Computed values

C10H15N3O2 (space group P2/c)
functional: r2SCAN+rVV10
electron mass (at 8° from c): 5.2 m_e
electron mass (at 8° from the normal to the bc plane): 16 m_e

C13H8AgF3N2O3S2 (space group P-1)
functional: r2SCAN+rVV10
electron mass (at 19° from the normal to the ac plane): 14 m_e
electron mass (at 17° from c): 37 m_e